Calculated properties

1. gaseous GeFCl3⁺, doublet, cation of: trichlorofluorogermane: ωB97X-D3(BJ) max. bond angle Cl-Ge-F 117 degrees